Within PBEsol on r²SCAN+rVV10 geometries, a shorted capacitor of polar (Pca21) Hf0.5Zr0.5O2 (001) between Mo(110) electrodes (8 cation planes thick, ordered alloy, bcc Mo strained to fit the film, abrupt single-domain model, polarization counted from cubic fluorite, with 1/2 F added for each outermost cation at its top interface, polarized toward the top interface) (remark: not checked against measurements) is found to have an out-of-plane electric field in the film (negative when opposite to the polarization) of 1.5 MV/cm.
a shorted FeCAP made of (001)-oriented Pca21 Hf$_{0.5}$Zr$_{0.5}$O$_{2}$ and (111)-oriented, titanium-terminated TiN electrodes (8 cation monolayers, ordered alloy, rock-salt TiN coherently strained to the film, ideal abrupt single-domain model, polarization with respect to cubic fluorite (Fm-3m), O-deficient top interface with 1/2 O missing per outermost cation, P away from the top interface) was studied in RPBE on r²SCAN+rVV10 geometries (remark: not checked against measurements; the film became distorted at an interface), where its out-of-plane electric field in the film (negative when opposite to the polarization) equals -3.6 MV/cm.